DFT results

| formula | case | functional | remark | result |
|---|---|---|---|---|
| one Ne atom on free-standing monolayer 1H-MoS2 with a vacancy of one Mo and all its six S neighbours | - | rev-vdW-DF2 on r2SCAN+rVV10 geometries | r2SCAN+rVV10 missed its lab check on the few such cases measured | physisorption energy (negative if bound) -0.051 eV |
| regular C-C bond with added H and OH near the interface of SiO2 on the polar faces of 4H-SiC (model 4) | 1.1 Å into the 4H-SiC from its (0001) silicon-face interface with SiO2 (interface 1) | HISS | one site in one model; a lower structure may be missing; the defect moves or rebonds away from this site; its depth differs with its charge; not checked against measurements | binding energy (positive if bound) relative to a free H atom and a free OH radical (charge -2 before and after) 6.27 eV; binding energy (positive if bound) relative to a free H atom and a free OH radical (Fermi level at the CBM of 4H-SiC) 4.75 eV |